DFT results

Formula, Symmetry, System, Theory, Remark, Principal ¹¹⁵In hyperfine coupling constant of smallest magnitude [MHz], Intermediate-magnitude principal value of the ¹¹⁵In hyperfine tensor [MHz], Largest-magnitude principal component of the indium-115 hyperfine interaction [MHz]
bixbyite indium oxide, Ia-3, "Be_{In} defect, charge 0, spin 1/2, on the In site with 6 O at a mean 2.19 Å, about C1 symmetry, nucleus: In with 6 O at 2.11 to 2.25 Å, 2.25 Å from the atom with the most spin", hybrid DFT (HSE06), "a lower, rearranged state exists; the isotropic part lacks core polarization", -59.4, -61.2, -67.2
InGaZnO4 (IGZO), P2/m, "W_{Ga} defect, Ga and Zn ordered in rows, charge +2, spin 1/2, about Cs symmetry, nucleus: In with 6 O at 2.15 to 2.32 Å, 3.73 Å from the atom with the most spin", hybrid DFT (HSE06), sensitive to the k-mesh; the isotropic part lacks core polarization, 75.2, 75.5, 87.1
InP (indium phosphide), -, "As_{In} defect, charge +1, spin 1/2, about Td symmetry, nucleus: In with 4 P at 2.55 to 2.56 Å, 4.93 Å from the atom with the most spin, mean of 6 alike", hybrid DFT (HSE06), the isotropic part lacks core polarization, 3.92, 4.01, 4.34